F$_{6}$Hg$_{3}$S$_{2}$Ti in #164; r²SCAN+U+rVV10; ΔE$_{f}$ -2.04 eV/atom
BeCd$_{3}$Te$_{4}$ in #215; r²SCAN+rVV10; ΔE$_{f}$ -0.48 eV/atom
Ca4Te3S in P-4m2; r²SCAN+rVV10; ΔE$_{f}$ -1.77 eV/atom
BiS$_{2}$Sc$_{4}$ in #166; DFT (r2SCAN); ΔE$_{f}$ -1.34 eV/atom
hexagonal ErInO$_{3}$; r²SCANh; ΔE$_{f}$ -2.92 eV/atom
BCSc in #194; DFT (r2SCAN); ΔE$_{f}$ -0.66 eV/atom
Ge$_{2}$Hf$_{2}$Sb$_{2}$Zr$_{3}$ in #63; r²SCAN+rVV10; ΔE$_{f}$ -0.85 eV/atom
FO$_{2}$RbS in #11; rev-vdW-DF2; ΔE$_{f}$ -1.89 eV/atom